Q: What does optB88-vdW//rev-vdW-DF2 give for SiCl4 adsorbed on the Si-terminated NbSi2(10-12) surface pre-covered by 9.1 Cl nm⁻² (1.53 nm² cell) (remark: the same calculation in rev-vdW-DF2 missed its lab check on clean surfaces; the surface itself rearranges; the layer rearranges into a lower form than its reference; the layer has a lower arrangement that the search missed; the search may have missed a lower arrangement of the layer; may include a further rebuilding of the surface)?
A: The adsorption energy ΔE_ads (exothermic negative) is -0.52 eV and the adsorption energy penalty vs. the clean surface (positive = weaker binding) is 0.00 eV.